At the rMS-RPBEl level, Ta$_4$OsRu$_3$ intermetallic in C2, No. 5 (remark: doubtful: it includes the strain energy of another functional's geometry) shows a formation enthalpy of -0.22 eV/atom. At the PET-MAD-S 1.6 (machine-learned potential) level, Cd$_3$Zn$_2$Te$_4$Se in Cm, No. 8 shows a formation enthalpy of -0.61 eV/atom. At the GGA-PBEsol level, Zr$_2$Ru$_3$NiSiGe$_2$ in Pm, No. 6 shows a formation enthalpy of -0.60 eV/atom. According to r²SCAN, ZrNbAlC (zirconium niobium aluminum carbide) in P$\bar{6}$m2, No. 187 has a formation enthalpy of -0.70 eV/atom. According to GGA-PBEsol, silver aluminium oxide in Pna2$_1$, No. 33 has a formation enthalpy of -1.88 eV/atom. According to r²SCAN, Ca$_4$Al$_3$GaAs$_4$O$_4$ in Cm, No. 8 has a formation enthalpy of -2.01 eV/atom. At the MS0 level, Nb$_2$Ir$_2$GaSb (niobium iridium gallium antimonide) in I$\bar{4}$2d, No. 122 (remark: doubtful: it includes the strain energy of another functional's geometry) shows a formation enthalpy of -0.66 eV/atom. At the PET-MAD-S 1.6 (machine-learned potential) level, Mg3Zn5CdSe9 in P31m shows a formation enthalpy of -1.05 eV/atom. At the AM05 level, KNaTl$_2$Cl$_8$ (potassium sodium thallium chloride) in I$\bar{4}$, No. 82 (remark: doubtful: it includes the strain energy of another functional's geometry) shows a formation enthalpy of -1.06 eV/atom. According to SCAN, CuAg$_3$TiTe$_4$ (copper silver titanium telluride) in I222, No. 23 (remark: doubtful: it includes the strain energy of another functional's geometry) has a formation enthalpy of -0.31 eV/atom. At the BEEF-vdW level, LaY$_3$In$_2$ intermetallic in Pmc2$_1$, No. 26 (remark: doubtful: it includes the strain energy of another functional's geometry) shows a formation enthalpy of -0.34 eV/atom. At the r²SCAN level, TaFe$_2$Pt intermetallic in I$\bar{4}$m2, No. 119 (remark: doubtful: it includes the strain energy of another functional's geometry) shows a formation enthalpy of -0.27 eV/atom. At the r²SCAN level, Zr$_4$Co$_3$NiBi$_4$ intermetallic in P$\bar{4}$3m, No. 215 shows a formation enthalpy of -0.42 eV/atom. At the LAK level, Sc$_2$Ru$_6$B (scandium ruthenium boride) in Fm$\bar{3}$m, No. 225 (remark: doubtful: it includes the strain energy of another functional's geometry) shows a formation enthalpy of -0.28 eV/atom. According to HSE, Mn2CrGeN in I4/mcm (remark: doubtful: it includes the strain energy of another functional's geometry) has a formation enthalpy of 0.24 eV/atom. At the GGA-PBEsol level, ZrTi2Ni4Ge4 in Imm2 shows a formation enthalpy of -0.68 eV/atom. According to GGA-PBEsol, BaPt intermetallic in P6$_3$/mmc, No. 194 (remark: doubtful: it includes the strain energy of another functional's geometry) has a formation enthalpy of -0.72 eV/atom. At the LDA level, a sheet of Sc2Sb2Se3Te3 in Cm (1 layer) (remark: doubtful: it includes the strain energy of another functional's geometry) shows a formation enthalpy of -0.71 eV/atom. At the r²SCAN+rVV10 level, Rb$_4$KF$_5$ (rubidium potassium fluoride) in I4/m, No. 87 (remark: doubtful: it includes the strain energy of another functional's geometry) shows a formation enthalpy of -2.93 eV/atom. At the PET-OMat-S+D3(BJ) (machine-learned potential) level, Hf$_2$ZrS$_3$Se$_3$ in R3, No. 146 shows a formation enthalpy of -1.52 eV/atom. According to optB86b-vdW, NbNi$_4$Al$_5$ intermetallic in P4/mmm, No. 123 (remark: doubtful: it includes the strain energy of another functional's geometry) has a formation enthalpy of -0.60 eV/atom. According to r²SCAN, PbSn$_3$Te$_4$ (lead tin telluride) in Cmmm, No. 65 has a formation enthalpy of -0.32 eV/atom. According to GGA-PBEsol, Mn2Sn3O8 in C2/m has a formation enthalpy of -1.53 eV/atom. According to r²SCAN+SOC, Sr$_2$Zn$_2$InGa$_5$ intermetallic in C2, No. 5 has a formation enthalpy of -0.44 eV/atom. According to r²SCAN, Au$_2$Cu$_2$SnBi intermetallic in I4mm, No. 107 has a formation enthalpy of 0.00 eV/atom. At the MACE-MPA-0 (machine-learned potential) level, ScGa$_2$AlO$_6$ (scandium gallium aluminum oxide) in C2/c, No. 15 shows a formation enthalpy of -2.70 eV/atom. At the GGA-PBEsol level, La$_6$CoRhC$_8$ (lanthanum cobalt rhodium carbide) in P$\bar{1}$, No. 2 shows a formation enthalpy of -0.27 eV/atom. According to r²SCAN, CrSnO$_4$ (chromium tin oxide) in I$\bar{4}$m2, No. 119 has a formation enthalpy of -1.87 eV/atom. According to mBEEF, Hg$_2$SeTe in Pmn2$_1$, No. 31 has a formation enthalpy of -0.23 eV/atom. According to WC, Pd$_3$Ag$_2$Hg$_2$ intermetallic in C2/c, No. 15 (remark: doubtful: it includes the strain energy of another functional's geometry) has a formation enthalpy of -0.27 eV/atom. According to r²SCAN+rVV10, a two-dimensional (2D) nanosheet of As$_2$OS$_2$ in P1, No. 1 (layer number N = 1) has a formation enthalpy of -0.46 eV/atom. According to GGA-PBEsol, LuAgTe$_2$ (lutetium silver telluride) in P$\bar{3}$m1, No. 164 has a formation enthalpy of -0.82 eV/atom.